Formula & Case & Theory & Remark & Result \\
\hline
adlayer of acac on Al/Cu-terminated θ-CuAl2(101) & 1.88 nm² cell, acac: acetylacetonate & optB88-vdW//rev-vdW-DF2 & not checked against measurements; the surface itself rearranges; at best metastable in rev-vdW-DF2 & mean formation energy per adsorbate (3.7 per nm², against CH4(g), H2O(g) and H2(g)) 3.50 eV \\
an adlayer of OH on Al-terminated D023-ZrAl3(110) & 1.47 nm² cell & RPBE//rev-vdW-DF2 & not checked against measurements; the surface itself rearranges; lies above a mixture of thinner and denser layers in rev-vdW-DF2 & mean formation energy per adsorbate (8.2 per nm², against H2O(g) and H2(g)) -1.05 eV \\
C$_{2}$H$_{5}$ overlayer on RuAl(110) with both Al and Ru exposed & cell cross-section 1.01 nm^2 & optB88-vdW//rev-vdW-DF2 & not checked against measurements & mean formation energy per adsorbate (1.0 per nm², against CH4(g) and H2(g)) 0.91 eV; mean formation energy per adsorbate (2.0 per nm², against CH4(g) and H2(g)) 0.88 eV; mean formation energy per adsorbate (3.0 per nm², against CH4(g) and H2(g)) 0.90 eV; mean formation energy per adsorbate (3.9 per nm², against CH4(g) and H2(g)) 0.88 eV; mean formation energy per adsorbate (4.9 per nm², against CH4(g) and H2(g)) 1.08 eV; mean formation energy per adsorbate (5.9 per nm², against CH4(g) and H2(g)) 1.13 eV \\